Computed values

GW (G0W0 from r2SCAN) predicts that Cu3PSe2S2 in Pmn21 has a Z(VBM) of 0.72 and a renormalisation factor Z at the conduction-band minimum of 0.76.

GW (G0W0 from r2SCAN) gives CuAl₃As₂Se₂ in P4̄m2 a Z(VBM) of 0.72 and a renormalisation factor Z at the conduction-band minimum of 0.80.

GW (G0W0 from HSE06) predicts that Cu2HfTe3 in C2/m has a Z(VBM) of 0.77 and a renormalisation factor Z at the conduction-band minimum of 0.77.

GW (G0W0 from HSE06) predicts that Cu₂HgGeTeSe₃ in Cm has a Z(VBM) of 0.72 and a renormalisation factor Z at the conduction-band minimum of 0.75.

GW (G0W0 from r2SCAN) predicts that CuBeGaSe₃ in Cm has a Z(VBM) of 0.73 and a renormalisation factor Z at the conduction-band minimum of 0.80.

GW (G0W0 from HSE06) gives shandite-type Co₃InSnS₂ a Z(VBM) of 0.74 and a renormalisation factor Z at the conduction-band minimum of 0.69.

GW (G0W0 from r2SCAN) predicts that Zr2Ni2GaSb in I-42d has a Z(VBM) of 0.76 and a renormalisation factor Z at the conduction-band minimum of 0.72.

GW (G0W0 from r2SCAN) gives CaTi2O5 in Pbam a Z(VBM) of 0.74 and a renormalisation factor Z at the conduction-band minimum of 0.75.

GW (G0W0 from r2SCAN) gives SrLaGaO4 in I4mm a Z(VBM) of 0.77 and a renormalisation factor Z at the conduction-band minimum of 0.83.

GW (G0W0 from r2SCAN) gives CuAlSnSe₄ in I4̄ a Z(VBM) of 0.71 and a renormalisation factor Z at the conduction-band minimum of 0.78.

GW (G0W0 from HSE06) gives AgIn₃As₂S₂ in P4̄m2 a Z(VBM) of 0.75 and a renormalisation factor Z at the conduction-band minimum of 0.78.

GW (G0W0 from r2SCAN) gives LaMg₂H₇ in P4₁2₁2 a Z(VBM) of 0.78 and a renormalisation factor Z at the conduction-band minimum of 0.80.